Computed values

With perturbation theory (r2SCAN), we obtain for HfCuTlTe3 (Pnma, orthorhombic) an electronic permittivity, as AMSET was given it of 14.9. Calculations on (NO)(PF6) (Pa-3) with DFT-HSE06 yield a theoretical band gap of 4.70 eV. With r2SCAN+rVV10, we obtain for Zn2Pt3Te (I4/mmm, tetragonal) a volume of 16.9 Å³/atom. With r2SCAN+rVV10, we obtain for Nb2TiTe6 (P-31m, trigonal) a formation energy of -0.60 eV/atom. Calculations on ZnAl3 (Pm-3m) with DFT-r2SCAN yield a theoretical band gap of 0.00 eV. Calculations on Y2S3 (P-4m2) with DFT-r2SCAN yield a bulk modulus of 88 GPa. With DFT-r2SCAN, we obtain for the (102) surface plane of Tc3W (P42/mmc, tetragonal) a work function of 4.51 eV. With DFT-r2SCAN, we obtain for the (112) surface plane of Pd3NiFe8 (P4/mmm, tetragonal) a surface energy of 2.07 J/m2.